formula, system, functional, remark, BE(W 4f7/2) relative to the Fermi edge with single-line experimental calibration [eV], W 4f7/2 binding energy shift relative to the substrate peak [eV], W 4f7/2 initial-state shift vs. the substrate line [eV], W 4f7/2 final-state shift vs. the substrate line [eV]
pristine tungsten (110) substrate, "surface W atom (bonded to 10 W, and to O of the adsorbate; 0.1 Å above the adsorbate-free surface's top heavy atom) beside intact adsorbed EtOH, areal coverage of 0.88 per square nanometer", r2SCAN ΔSCF on r2SCAN+rVV10 geometries, "its lab check passed, but had no case like this", 31.44, 0.05, 0.22, -0.17